DFT results

RPBE//r2SCAN+rVV10 run on hydroxylated α-cristobalite SiO₂(101) (4.9 OH/nm², single silanols), etch step (*O)SiF2(CH3) + HF(g) → *OH + SiF3(CH3)(g) (HF breaking the last Si-O back bond), lateral cell size: 1.63 nm² (remark: r2SCAN+rVV10 missed its lab check on barriers) finished: activation barrier (from the adsorbed state) = 1.30 eV, transition-state energy (relative to the separated reactants) = 1.02 eV, reverse barrier (from the adsorbed products) = 1.30 eV